First-principles data

Calculations on SnMgRb2Se4 in I-4 with r2SCAN yield a static dielectric constant of 9.4.